Calculated properties

wurtzite AlN with Sr on 12.5% of the cation sites and Ti on 12.5% of the cation sites, stress-free, one quasi-random Al36Sr6Ti6N48 cell by r2SCAN+rVV10 → √(C<sub>33</sub>^D/ρ) 8.99 km s⁻¹
Ru, migration of the Mg<sub>Ru</sub>–V<sub>Ru</sub> pair, path: the lowest for long-range travel by DFT-PBEsol (remark: a rival form or path lies close; this method missed its lab check) → activation volume for migration (positive when the barrier increases with pressure) 1.5 Å3, slope of migration energy vs. tensile biaxial strain in the (001) plane -67 meV/%, minimum strain derivative of the migration barrier over orientations, uniaxial stress along [100] (tensile strain positive) -55 meV/%, maximum strain derivative of the migration barrier over orientations, uniaxial stress along [100] (tensile strain positive) 36 meV/%
reaction SnH<sub>2</sub>(OH)<sub>2</sub>(g) → SnH<sub>2</sub>(OH)(g) + OH(g) by PBE0-D3(BJ)//ωB97X-D3(BJ) (remark: not checked against measurements) → bond dissociation energy D_0 3.80 eV
SiH adsorbed on PtSi(011) with Si termination (axes b < a < c), 1.58 nm² cell by rev-vdW-DF2 → Φ at 12.0 adsorbates per nm² 4.42 eV, average Bader charge per adsorbate at a coverage of 12.0 nm⁻² 0.18 e
HfO2 [Pca21], Ir on Hf's site, in the growth that favours it most, with chemical potentials relative to the elements of -0.66 eV for Ir and -9.15 eV for Hf by r2SCAN with HSE06 band edges (remark: not checked against measurements) → defect formation energy ΔH<sub>D</sub>,q (q = +3, E<sub>F</sub> = E<sub>V</sub>) -1.37 eV, defect formation energy ΔH<sub>D</sub>,q (q = +2, E<sub>F</sub> = E<sub>V</sub>) -0.97 eV, defect formation energy ΔH<sub>D</sub>,q (q = +1, E<sub>F</sub> = E<sub>V</sub>) 0.19 eV, defect formation energy ΔH<sub>D</sub>,q (q = 0, E<sub>F</sub> = E<sub>V</sub>) 1.97 eV, defect formation energy ΔH<sub>D</sub>,q (q = -1, E<sub>F</sub> = E<sub>V</sub>) 4.60 eV, defect formation energy ΔH<sub>D</sub>,q (q = -2, E<sub>F</sub> = E<sub>V</sub>) 8.80 eV
Ba-substituted perovskite SrTiO<sub>3</sub> (1 Ba on Sr sites per 4 formula units), stress-free, space group Pm, pseudocubic axes a ≤ b ≤ c, single domain at 0 K and fixed strain by r2SCAN+rVV10 with PBEsol's Born charges and ε∞ (remark: this method missed its lab check; a lower form of the perovskite cell exists; seems to include a switch that may be irreversible; the cell is polar, so this may be a frozen ferroelectric's response; omits the quantum motion that keeps real SrTiO3 non-polar) → large-signal permittivity along a over ±1 MV/cm 241, dielectric polarisation induced along a by a 1 MV cm⁻¹ field in the lower-permittivity sense 12.22 μC/cm², energy storage density (ESD) at 1 MV/cm in the stiffer of the ±a directions 4.57 J/cm³, field-induced polarization along a at 1 MV/cm (softer sense) 30.30 μC/cm², stored energy density at 1 MV/cm along a (softer field polarity) 4.40 J/cm³
NH<sub>2</sub>/NH-terminated β-Si<sub>3</sub>N<sub>4</sub>(0001) (6.0 NH<sub>2</sub> nm⁻², 6.0 NH nm⁻²), band of the antisymmetric C-H stretch of CH3 bonded to O (mixed with the symmetric C-H stretch of CH3 bonded to C; 2 modes per cell) at the reacting site after the step N-H* + Hf(MeCp)2Me(OMe) → N-Hf(MeCp)2(OMe)* + CH4, 1.5 nm² cell by rev-vdW-DF2 (remark: the product may have lower forms) → average interatomic distance in the bonds that stretch 1.106 Å
substitutional Hf on one Si site 3.1 Å below the Si-terminated C54-TiSi<sub>2</sub>(111) surface, axes a < b < c by BEEF-vdW on rescaled rev-vdW-DF2 geometries (remark: the same calculation in rev-vdW-DF2 missed its lab check on pure metals; the clean surface is partly reconstructed) → ΔE<sub>sub</sub> (Hf from Hf(s), Si to Si(s)) 0.80 eV, segregation energy relative to the equivalent site 4.4 Å below the surface (negative if this site is favored) -0.45 eV
interstitial Cl in a stack of orthorhombic Hf0.5Zr0.5O2 between TiN(111) electrodes with 5.6 more O per nm², 1.5 Å from the electrode's outer plane at interface 1, 6.3×10¹³ per cm² by DFT-r2SCAN (remark: one site in one model; the defect moves or rebonds away from this site) → defect-induced gain in Bader electrons of the electrode 0.46, nearest-neighbour distance of the Cl atom (Cl–Ti) 2.45 Å, atoms-in-molecules (AIM) net charge on the chlorine atom -0.82 e
OBO* → BO* + O* on Mo(110) by RPBE//rev-vdW-DF2 → activation energy from the adsorbed reactant 0.63 eV
amorphous InGaZnO4, O atom (bonded to 1 In, 2 Ga and 1 Zn; to 1 In and 2 Ga without the defect; 3.59 Å from the defect) at interstitial H (charge -1; as a hydroxyl; nearest metals Zn at 2.5 Å, Ga at 2.6 Å, Ga at 2.6 Å, Zn at 2.7 Å and In at 3.0 Å) by DFT-r2SCAN (remark: such values missed their lab check; a learned potential made the glass; it may ionize in a larger cell; metals trap two of the electrons, and in HSE06 such forms are almost never as stable as charge +1; includes a lasting rearrangement of the glass) → C_Q(¹⁷O) -4.10 MHz, EFG tensor asymmetry 0.07
ZnO:Sb (P63mc, [Sb] = 2.6×10²¹ cm⁻³, 6.25% of Zn sites), periodic array of neutral dopants, at the undoped r2SCAN lattice, site symmetry 1, no spin-orbit coupling by DFT-r2SCAN (remark: not checked against measurements; another form is close in energy, and other methods may prefer it; one dopant per cell can't show mixed charge states) → number of free electrons donated by each dopant atom 1
second transition state in the aqueous cleavage of the Si-N bond of Si(NHSiH3)2(OH)-NHSiH3 (a cluster model of silicon nitride) by HF with H3PO4, 3 further explicit waters, etchant at 1 mol/L, its parts already together, associative path; at this point: H transfer by B3LYP-D4/C-PCM → distance between the central Si and the leaving N 1.805 Å, imaginary frequency magnitude 750 cm^-1
baddeleyite (ZrO<sub>2</sub>), complex of a Zr monovacancy and an O monovacancy, charge -3, spin 1/2, on the O site with 3 Zr at a mean 2.09 Å, about C1 symmetry by r2SCAN on HSE06 geometries → integrated spin density summed over all O sites 0.28 electrons, integrated spin density summed over all Zr sites 0.72 electrons
gaseous GaCp⁺, doublet, cation of: (cyclopentadienyl)gallium by ωB97X-D3(BJ) → smallest gallium–carbon internuclear separation (central atom to ligand) 2.733 Å, longest centre–ligand distance r<sub>max</sub>(Ga–C) 2.762 Å
amorphous SiO<sub>2</sub> with 4.1 OH/nm², reaction Mo(CO)6 → Mo(CO)5* + CO at a full inhibitor layer of 1,2,4-triazole (bound by triazole + OH* → C2H2N3* + H2O; 3.4 per nm²), 1.45 nm² cell by r2SCAN+rVV10 (remark: one patch of a glass that a learned potential made; the slab has a lower form) → transition-state Mo–O distance (reacting atoms) 2.90 Å, transition-state Mo–C distance (reacting atoms) 3.66 Å